| Compound | Symmetry | Method | Result |
|---|---|---|---|
| CaMnFeGe2 | I-4m2 | r2SCAN | mean Bader charge on calcium atoms 1.41 e; mean Bader charge on manganese atoms 0.48 e; mean Bader charge on iron atoms 0.19 e; mean Bader charge on germanium atoms -1.04 e |
| C15H13F2NO4 | P-1 | r2SCAN+rVV10 shifted to the HSE06 gap | refractive index in the long-wavelength limit 1.77; ion-clamped dielectric constant 3.13; n(589 nm) 1.84; zero-frequency electronic birefringence Δn(0) 0.389; optical anisotropy Δn (589 nm) 0.500; Abbe number 12 |
| RuSn | Pm-3m | r2SCAN | plasma energy 3.80 eV; √⟨v_F²⟩ 7.78 ×10⁵ m/s; interconnect figure of merit ρλ 31.1 ×10⁻¹⁶ Ω m² |
| CsLiPaTe3 | P2_1/m | r2SCAN+rVV10 | b-axis electron effective mass 9.7 m0 |